Simulation summary

formula	space group	case	theory	result
monoclinic NaSbS2	C2/c	-	r2SCAN+rVV10	electron density-of-states effective mass 1.47 m_0; m*_e along the lightest axis 0.20 m_0; electron effective mass in the heaviest direction 4.60 m_0; energy separation to the next conduction band at the CBM 0.14 eV; m*_DOS,h 0.37 m_0; hole effective mass in the lightest direction 0.23 m_0
BaBiCuS₃	P2₁/m	-	r2SCAN, of the electrons alone	optical refractive index 2.741; birefringence 0.418
NiGe₃F₆	P3m1	-	r2SCAN+U	magnetization M 0.0 Bohr magnetons per atom
RbInSiO4	Pna21	gap: G0W0	the Bethe-Salpeter equation (on r2SCAN's bands)	lowest singlet exciton binding energy from the Bethe–Salpeter equation 0.883 eV; energy separation from S_1 to the first bright excitonic state 545 meV; energy spacing from the lowest singlet exciton (S_1) to the first nondark one 24 meV; total oscillator strength density of the lowest-lying bright exciton 0.26 per nm³; oscillator strength f of the lowest-energy bright exciton, maximized over light polarization 0.8 per nm³; energy of the lowest singlet exciton relative to the lowest triplet 191.5 meV